We ran BLYP on VNi4S4 (I-42m) (on the lattice of HfNi4S4) and found that its calculated E_gap is 0.0 eV.

When MnReIr8 (P4/m) (spins up-up-down) is calculated with r²SCAN, the largest atomic spin magnetic moment is 3.608 μB.

When BaCuSO (Pmmm) (-1.5% uniaxial strain along [001]) is calculated with HSE, the DOS within ~0.2 eV of EF is 0.194 states/eV per atom, the avg. Fermi velocity vF is 7.520 10⁵ m/s, the E_strain is 0.721 meV/atom and the applied uniaxial stress (σ > 0 for tension) is -0.723 GPa.

When WRh2Al (P4/mmm) is calculated with HSE, the formation enthalpy is -0.8 eV/atom.